Calculated properties

When Ag1 Ni1 Sn8 (C222, no. 21) is calculated with DFT-r2SCAN, the density of states within about 0.2 eV of the Fermi level is 0.396 states/eV per atom.
We ran SevenNet-0 (machine-learned potential) on Co3 Ni1 Si4 Zr4 (I4̄2m, no. 121) and found that its volume is 16.5 Å³ per atom.